DFT results

Formula & Space group & Case & Theory & Result \\
\hline
Sn5Pt3Mg & Imm2, No. 44 & (031) slab, slab: large & the study of adsorption in BEEF-vdW (on RPBE's structures) & BEEF-vdW ensemble spread of the O* binding energy 0.57 eV; BEEF-vdW uncertainty in the adsorption energy of CO 0.17 eV; standard deviation of E_ads(O) − E_ads(CO) over the BEEF-vdW ensemble 0.70 eV \\
Ir2Ti3O10 & Cmmm, No. 65 & (100) slab, slab: large & the study of adsorption in BEEF-vdW (on RPBE's structures) & BEEF-vdW ensemble spread of the O* binding energy 0.32 eV; BEEF-vdW uncertainty in the adsorption energy of OOH 0.35 eV; standard deviation of E_ads(O) − E_ads(OOH) over the BEEF-vdW ensemble 0.31 eV \\
Sn3Pt2Mg & Pn-3m, No. 224 & (111) slab, slab: large & the study of adsorption in BEEF-vdW (on RPBE's structures) & BEEF-vdW ensemble spread of the O* binding energy 0.65 eV; BEEF-vdW uncertainty in the adsorption energy of CO 0.15 eV; standard deviation of E_ads(O) − E_ads(CO) over the BEEF-vdW ensemble 0.76 eV \\
La2PbSb2Te3 & P4/nmm, No. 129 & (001) slab, slab: large & the study of adsorption in BEEF-vdW (on RPBE's structures) & BEEF-vdW ensemble spread of the O* binding energy 0.43 eV \\